Simulation summary

[r2SCAN meta-GGA] amorphous In-Ga-Zn-O (In:Ga:Zn = 2:1:3), In atom (bonded to 5 O; 2.66 Å from the defect) at interstitial H (charge -1; as a hydroxyl; nearest metals Zn at 2.5 Å, Zn at 2.5 Å, Zn at 2.6 Å, In at 2.7 Å and In at 2.7 Å) (remark: not checked against measurements; a learned potential made the glass; metals trap two of the electrons, and in HSE06 such forms are almost never as stable as charge +1; includes a lasting rearrangement of the glass; without the cell's charged background, about 0.2 eV higher per unit of positive charge; with the core hole its sign may differ): initial-state indium 1s core-electron binding energy minus its mean value in the film without defects = -0.01 eV, initial-state indium 1s core-electron binding energy minus that of the same atom without the defect = 0.07 eV